First-principles data

Task: estimate the LAK ΔSCF on r2SCAN geometries result for the O atom (of those within 4 Å) whose 1s level changes most at an O vacancy holding one H (charge +1) in amorphous In-Ga-Zn oxide (In:Ga:Zn = 4:1:1) (remark: not checked against measurements; a learned potential made the glass; some sites include a lasting rearrangement of the glass).
Answer: site-to-site variation (1σ) in the O 1s core-level shift across 21 sites 0.39 eV